DFT results

| compound | symmetry | case | method | remark | result |
|---|---|---|---|---|---|
| monoclinic hafnium oxide | P2₁/c | complex of Sc substituting for Hf and Nb substituting for Hf, charge +1, spin 1/2, about C1 symmetry, nucleus: O with 2 Hf at 2.04 Å and 1 Sc at 2.13 Å, 2.71 Å from the atom with the most spin | r²SCAN on HSE06 geometries | - | quadrupole coupling eQVzz/h of ¹⁷O 1.24 MHz; net spin on the atom (in its Voronoi cell) 0.077 electrons |
| α-alumina | R3̄c | complex of the Cu interstitial and N substituting for O, charge -1, spin 1/2, about C1 symmetry, nucleus: O with 4 Al at 1.85 to 2.08 Å, 2.08 Å from the atom with the most spin | DD-PBE0 on HSE06 geometries | this charge is never the stable one; the sign means little, as η is near 1 | quadrupole coupling eQVzz/h of ¹⁷O 2.71 MHz |
| monoclinic zirconia | - | complex of Y substituting for Zr and Ti substituting for Zr, charge 0, spin 1/2, about C1 symmetry, nucleus: O with 1 Ti at 2.07 Å and 3 Zr at 2.19 to 2.48 Å, 2.66 Å from the atom with the most spin | r²SCAN on HSE06 geometries | a lower, rearranged state exists | quadrupole coupling eQVzz/h of ¹⁷O -0.88 MHz; net spin on the atom (in its Voronoi cell) 0.028 electrons |
| ordered Hf₀.₅Zr₀.₅O₂ | Pc | complex of an O vacancy defect and Sr substituting for Hf, polar orthorhombic phase, Hf and Zr in alternate (001) planes, charge +1, spin 1/2, on the O site with 2 Hf and 1 Zr at a mean 2.11 Å, about C1 symmetry, nucleus: O with 2 Hf at 2.11 to 2.18 Å, 1 O at 2.20 Å and 1 Zr at 2.21 Å, 2.2 Å from the atom with the most spin | r²SCAN on HSE06 geometries | this charge is never the stable one | quadrupole coupling eQVzz/h of ¹⁷O -6.97 MHz; net spin on the atom (in its Voronoi cell) 0.466 electrons |